With vdW-DF-cx, we obtain for Fe2In2STe3 (space group P3m1, #156) a calculated band-gap energy of 0.00 eV.
Calculations on GaAg5As (space group P4/mmm, #123) with OFR2 yield a calculated band-gap energy of 0.00 eV.
With HSE, we obtain for AlIrO4 (space group Cmmm, #65) a calculated band-gap energy of 0.00 eV.
With r2SCAN-L, we obtain for InCu2 (space group C2/m, #12) a calculated band-gap energy of 0.00 eV.
With vdW-DF-cx, we obtain for IrGe4 (space group P3121) (+2% uniaxial strain along [11-20], other dimensions held) a calculated band-gap energy of 0.00 eV.
Calculations on MnSrP (space group P4/nmm, #129) (at 3 GPa) with PBEsol+SOC yield a calculated band-gap energy of 0.00 eV.
With HSE, we obtain for ZnRuCa2O6 (space group I4/m, #87) (remark: doubtful) a calculated band-gap energy of 0.86 eV.
Calculations on MoFeY2CSi2 (space group Cm, #8) with HSE12+SOC yield a calculated band-gap energy of 0.00 eV.
Calculations on K3AlF6 (potassium hexafluoroaluminate) (space group I4/m, #87) with evGW@r2SCAN yield a calculated band-gap energy of 11.90 eV.
With HSE, we obtain for AuRh2Y3 (space group P4/mmm, #123) a calculated band-gap energy of 0.00 eV.
With B3PW91, we obtain for Hg3Pb2S2Te3 (space group Cm) (on the lattice of Cd2Hg3S2Te3) a calculated band-gap energy of 1.19 eV.
Calculations on Ge3Sn2S2Te3 (space group R3m, #160) with HSE yield a calculated band-gap energy of 0.37 eV.
Calculations on Ti4CoCu3 (space group I4mm) (+1.6% biaxial strain in the (001) plane, other dimensions held) with r²SCAN yield a calculated band-gap energy of 0.00 eV.
Calculations on VUC2 (space group Pnma, #62) (+0.75% uniaxial strain along [001]) with GGA-PBEsol yield a calculated band-gap energy of 0.00 eV.
With r2SCAN-L, we obtain for L10 RhTi (+2% biaxial strain in the (001) plane, other dimensions held) a calculated band-gap energy of 0.00 eV. As measured, unstrained RhTi (phase not stated) has a band gap of 0 eV (a metal, no gap).
With LDA, we obtain for Ti2NbCr3N6 (space group P3m1, #156) a calculated band-gap energy of 0.00 eV.
Calculations on Ga5Mn2Sc (space group I4/mmm, #139) (no spin) with rev-vdW-DF2 yield a calculated band-gap energy of 0.00 eV.
Calculations on Al4Cu5Co (space group P3m1, #156) with HSE yield a calculated band-gap energy of 0.00 eV.
Calculations on CSe2 (carbon diselenide) (space group Pa-3, #205) (at 0.5 GPa) with HSE06+D3 yield a calculated band-gap energy of 3.35 eV.
With GGA-PBEsol, we obtain for FeCdGe2As4 (space group I-4) a calculated band-gap energy of 0.00 eV.
Calculations on ordered ZnSe0.125Te0.875 (space group Pmm2, #25) (+1.2% shear strain between [100] and [001]) with vdW-DF yield a calculated band-gap energy of 1.22 eV.
Calculations on Zr2LaNaO6 (space group R3, #146) with sX-LDA yield a calculated band-gap energy of 5.33 eV.
Calculations on MoScN2 (space group Pmm2, #25) with MS-PBEl yield a calculated band-gap energy of 0.00 eV.
Calculations on Ta3SBr7 (space group Cm, #8) (+3% uniaxial strain along [010], other dimensions held) with r2SCAN+D3(BJ) yield a calculated band-gap energy of 1.00 eV.